Simulation summary

| formula | symmetry | case | theory | remark | result |
|---|---|---|---|---|---|
| monoclinic HfO2 | P21/c, no. 14 | Zr replacing Hf next to Zr replacing Hf, net spin 0 μB at charge 0 and 1 μB at charge -1 | DD-r2SCAN | the host also self-traps holes; such values missed their lab check | vertical emission energy for radiative hole capture at charge state -1 5.00 eV |
| alpha-quartz SiO2 | - | Zr replacing Si next to an O monovacancy, net spin 0 μB at charge +2 and 1 μB at charge +1, in a metastable form at charge +1 | DD-r2SCAN | it has rearranged away from the named sites; one charge is never the lowest (negative U); an unsure charge correction; such values missed their lab check | vertical optical emission energy, conduction band to defect, charge +2 before capture 2.39 eV; vertical excitation energy from the defect level to the CBM, initial charge state +1 5.82 eV; vertical emission energy for radiative hole capture at charge state +1 4.76 eV; vertical optical ionization energy, hole to the valence band, initial charge state +2 8.19 eV |
| ordered Hf0.5Zr0.5O2 | Pc, no. 7 | C replacing O, on the O site with 2 Hf + 2 Zr neighbours at a mean 2.19 Å, net spin 0 μB at charge +2 and 1 μB at charge +1, in a metastable form at charge +2 | DD-r2SCAN | one charge is never the lowest (negative U); the host also self-traps holes; such values missed their lab check | vertical emission energy for radiative hole capture at charge state +1 1.64 eV; vertical optical ionization energy, hole to the valence band, initial charge state +2 4.45 eV |
| corundum (Al2O3) | - | Tc replacing Al, net spin 2 μB at charge 0 and 1 μB at charge -1 | r2SCAN | such energies were too low in their lab check | vertical optical emission energy, conduction band to defect, charge 0 before capture 1.32 eV; vertical excitation energy from the defect level to the CBM, initial charge state -1 3.41 eV; vertical emission energy for radiative hole capture at charge state -1 3.74 eV; vertical optical ionization energy, hole to the valence band, initial charge state 0 5.83 eV |